[r2SCAN] MgHg3ZnTe5 (R3m): E_f = -0.43 eV per atom
[MACE-MPA-0 (machine-learned potential)] Ti2TaW3 (P3m1): E_f = -0.06 eV per atom
[LDA] Ti3NbAl2 (P-3m1): E_f = -0.33 eV per atom
[r²SCAN+rVV10] Zr2TaNbO8F2 (P2) (remark: doubtful: it includes the strain energy of another functional's geometry): E_f = -3.41 eV per atom
[AM05] Mg5ZnTe3Se3 (R3): E_f = -0.91 eV per atom
[vdW-DF-C09] MgPd2Zn3 (P6/mmm): E_f = -0.41 eV per atom
[rVV10] SnPt2S2Se4 (C2): E_f = -0.40 eV per atom
[GAM] BaLaPd2 (P4/mmm): E_f = -0.51 eV per atom
[PBEsol] BaCu2Bi2 (P4/nmm): E_f = -0.35 eV per atom
[SOGGA] LuNbO4 (P2/c) (remark: doubtful: it includes the strain energy of another functional's geometry): E_f = -3.17 eV per atom
[AM05] InGaPAs (Pmc21) (remark: doubtful: it includes the strain energy of another functional's geometry): E_f = -0.27 eV per atom
[PBEsol] monoclinic Cu2SiS3: E_f = -0.50 eV per atom
[HSE06] NiAu4Cu2 (I4/mmm): E_f = 0.05 eV per atom
[r2SCAN] strontium hexafluorotitanate (R-3m): E_f = -3.93 eV per atom
[SCAN] Pb6S3Se2Te (C2/m) (remark: doubtful: it includes the strain energy of another functional's geometry): E_f = -0.57 eV per atom
[PBEsol] orthorhombic CsPbBr3 (Pnma): E_f = -1.43 eV per atom
[MS0] CdAl2SeTe3 (P1): E_f = -0.61 eV per atom
[r²SCAN+D3(BJ)] Ba2GaTaO6 (Fm-3m): E_f = -3.07 eV per atom
[r²SCAN+D3(BJ)] calcium hexafluoroplumbate (R-3) (remark: doubtful: it includes the strain energy of another functional's geometry): E_f = -2.92 eV per atom
[MACE-MPA-0 (machine-learned potential)] FeNi3S4 (P-43m): E_f = -0.41 eV per atom
[vdW-DF3-opt1] SrAuZn2Sn (I4mm) (remark: doubtful: it includes the strain energy of another functional's geometry): E_f = -0.47 eV per atom
[LDA] KNaAg2Se2 (P-3m1) (remark: doubtful: it includes the strain energy of another functional's geometry): E_f = -0.63 eV per atom
[LDA] YPdAs (F-43m): E_f = -1.14 eV per atom
[r2SCAN] ScHfIrAg (F-43m): E_f = -0.60 eV per atom
[LDA] WSiC2 (Pmn21) (remark: doubtful: it includes the strain energy of another functional's geometry): E_f = 0.35 eV per atom
[PBEsol] TaRhNiCu (I-4m2): E_f = -0.36 eV per atom
[PBEsol] SrCa2PbTe4 (P2/m): E_f = -1.34 eV per atom
[SevenNet-l3i5 (machine-learned potential)] Cs3PS3 (R3m): E_f = -0.95 eV per atom
[SCAN] Ba2CoSbO6 (Fm-3m) (remark: not the ground state; doubtful: it includes the strain energy of another functional's geometry): E_f = -2.23 eV per atom
[AM05] K2Na2Mg3ZnP4 (Fmm2): E_f = -0.53 eV per atom
[revTPSS] lead hafnate (R3c) (remark: doubtful: it includes the strain energy of another functional's geometry): E_f = -2.58 eV per atom
[r²SCAN-L] ZrTiNi (P4/nmm): E_f = -0.26 eV per atom